Simulation summary

AlCr4 in I4/m, tetragonal / DFT-PBEsol / elastic stiffness constant C33: 423.2 GPa / elastic stiffness constant C44: 124.5 GPa / Poisson's ratio (Voigt–Reuss–Hill average): 0.271 / longitudinal sound velocity vl (polycrystalline): 7.785 km s⁻¹ / shear sound speed (polycrystalline): 4.361 km s⁻¹ / θD from the mean sound velocity: 637.4 K
As3PSi4Ta2V2 in I4mm, tetragonal / DFT-PBEsol / elastic stiffness constant C33: 365.3 GPa / elastic stiffness constant C44: 86.84 GPa / Poisson's ratio (Voigt–Reuss–Hill average): 0.235 / longitudinal sound velocity vl (polycrystalline): 6.367 km s⁻¹ / shear sound speed (polycrystalline): 3.747 km s⁻¹ / θD from the mean sound velocity: 505.1 K
Ta6FeSb2 in P-62m / DFT-r2SCAN / elastic stiffness constant C33: 265.2 GPa / elastic stiffness constant C44: 73.97 GPa / Poisson's ratio (Voigt–Reuss–Hill average): 0.331 / longitudinal sound velocity vl (polycrystalline): 4.542 km s⁻¹ / shear sound speed (polycrystalline): 2.283 km s⁻¹ / θD from the mean sound velocity: 291.3 K
Ir2Pt2Ni3Al7 in P4/mmm / DFT-PBEsol / elastic stiffness constant C33: 234.4 GPa / elastic stiffness constant C44: 112.3 GPa / Poisson's ratio (Voigt–Reuss–Hill average): 0.325 / longitudinal sound velocity vl (polycrystalline): 5.433 km s⁻¹ / shear sound speed (polycrystalline): 2.764 km s⁻¹ / θD from the mean sound velocity: 392.6 K
Sc4AuAg2Cd in R-3m / DFT-PBEsol / elastic stiffness constant C33: 168.7 GPa / elastic stiffness constant C44: 29.69 GPa / Poisson's ratio (Voigt–Reuss–Hill average): 0.331 / longitudinal sound velocity vl (polycrystalline): 4.340 km s⁻¹ / shear sound speed (polycrystalline): 2.181 km s⁻¹ / θD from the mean sound velocity: 269.8 K
HfN2SiZr4 in P-6m2, hexagonal / DFT-PBEsol / elastic stiffness constant C33: 286.4 GPa / elastic stiffness constant C44: 68.83 GPa / Poisson's ratio (Voigt–Reuss–Hill average): 0.295 / longitudinal sound velocity vl (polycrystalline): 5.776 km s⁻¹ / shear sound speed (polycrystalline): 3.115 km s⁻¹ / θD from the mean sound velocity: 408.9 K
Co3SiTa2 in P6_3/mmc, hexagonal / DFT-r2SCAN / elastic stiffness constant C33: 493.1 GPa / elastic stiffness constant C44: 104.4 GPa / Poisson's ratio (Voigt–Reuss–Hill average): 0.279 / longitudinal sound velocity vl (polycrystalline): 6.005 km s⁻¹ / shear sound speed (polycrystalline): 3.325 km s⁻¹ / θD from the mean sound velocity: 475.4 K
OTi2Zr2 in P4/mmm, tetragonal / DFT-PBEsol / elastic stiffness constant C33: 236.5 GPa / elastic stiffness constant C44: 71.72 GPa / Poisson's ratio (Voigt–Reuss–Hill average): 0.295 / longitudinal sound velocity vl (polycrystalline): 6.327 km s⁻¹ / shear sound speed (polycrystalline): 3.413 km s⁻¹ / θD from the mean sound velocity: 448.7 K
Cl6MoNi in R-3, rhombohedral / DFT-PBEsol / elastic stiffness constant C33: 94.46 GPa / elastic stiffness constant C44: 33.41 GPa / maximum spin magnetic moment on a single atom: 1.150 Bohr magnetons / Poisson's ratio (Voigt–Reuss–Hill average): 0.200 / longitudinal sound velocity vl (polycrystalline): 4.492 km s⁻¹ / shear sound speed (polycrystalline): 2.750 km s⁻¹
AuCu2In2NiTa2 in P-4m2, tetragonal / DFT-HSE06 / elastic stiffness constant C33: 197.2 GPa / elastic stiffness constant C44: 82.58 GPa / Poisson's ratio (Voigt–Reuss–Hill average): 0.364 / longitudinal sound velocity vl (polycrystalline): 4.255 km s⁻¹ / shear sound speed (polycrystalline): 1.967 km s⁻¹ / θD from the mean sound velocity: 262.0 K
Al9NiRu2Ti4 in P4mm, tetragonal / DFT-HSE06 / elastic stiffness constant C33: 199.8 GPa / elastic stiffness constant C44: 102.8 GPa / Poisson's ratio (Voigt–Reuss–Hill average): 0.296 / longitudinal sound velocity vl (polycrystalline): 6.864 km s⁻¹ / shear sound speed (polycrystalline): 3.692 km s⁻¹ / θD from the mean sound velocity: 501.0 K
Cs2NiO6Te in P-3m1, trigonal, keeping the Cs2PdTeO6 lattice / DFT-r2SCAN / elastic stiffness constant C33: 203.1 GPa / elastic stiffness constant C44: 11.18 GPa / Poisson's ratio (Voigt–Reuss–Hill average): 0.250 / longitudinal sound velocity vl (polycrystalline): 3.452 km s⁻¹ / shear sound speed (polycrystalline): 1.994 km s⁻¹ / θD from the mean sound velocity: 246.0 K
Ag2Pt5Zr in I4/mmm, tetragonal / DFT-r2SCAN / elastic stiffness constant C33: 235.3 GPa / elastic stiffness constant C44: 77.87 GPa / Poisson's ratio (Voigt–Reuss–Hill average): 0.343 / longitudinal sound velocity vl (polycrystalline): 4.140 km s⁻¹ / shear sound speed (polycrystalline): 2.024 km s⁻¹ / θD from the mean sound velocity: 267.0 K
Ir2Sc3Zn in P4/mmm, tetragonal / DFT-r2SCAN / elastic stiffness constant C33: 183.2 GPa / elastic stiffness constant C44: 83.27 GPa / Poisson's ratio (Voigt–Reuss–Hill average): 0.267 / longitudinal sound velocity vl (polycrystalline): 4.927 km s⁻¹ / shear sound speed (polycrystalline): 2.780 km s⁻¹ / θD from the mean sound velocity: 356.4 K
OSc2Y2 in P4/mmm, tetragonal / DFT-PBEsol / elastic stiffness constant C33: 152.8 GPa / elastic stiffness constant C44: 61.83 GPa / Poisson's ratio (Voigt–Reuss–Hill average): 0.241 / longitudinal sound velocity vl (polycrystalline): 5.549 km s⁻¹ / shear sound speed (polycrystalline): 3.241 km s⁻¹ / θD from the mean sound velocity: 388.2 K
Sr4RhAg3 in R-3m / DFT-r2SCAN / elastic stiffness constant C33: 61.09 GPa / elastic stiffness constant C44: 16.43 GPa / Poisson's ratio (Voigt–Reuss–Hill average): 0.310 / longitudinal sound velocity vl (polycrystalline): 3.135 km s⁻¹ / shear sound speed (polycrystalline): 1.645 km s⁻¹ / θD from the mean sound velocity: 180.8 K